Ba4Sn3GeO12 in P1; PBEsol (remark: doubtful: the cell and its end members may not have kept one structure); enthalpy of mixing ΔH_mix from the P212121 end members BaGeO3 and BaSnO3 7.714 meV/atom